First-principles data

Within r²SCAN, Co substituting for Al at the Σ3 (111)[1-10] symmetric tilt grain boundary in CsCl-type NiAl (substituting on the most open Al site, one solute atom per 0.57 nm²) (remark: not checked against measurements) is found to have a solute segregation energy, referenced to a substitutional site in bulk NiAl (negative values favour segregation) of 0.16 eV.